DFT results

Compound & Space group & Theory & Result \\
\hline
Er$_{2}$Ru$_{3}$Ge$_{5}$ & #72 & r²SCAN & mean interband ε2 from 800 to 2500 nm 24 \\
Rb$_{8}$Sb$_{2}$Se & #71 & r²SCAN+rVV10 & gap slope with pressure 133 meV/GPa; theoretical gap slope with log volume -1.74 eV; theoretical least direct gap slope with log volume -2.30 eV; hydrostatic bulk modulus 13.1 GPa \\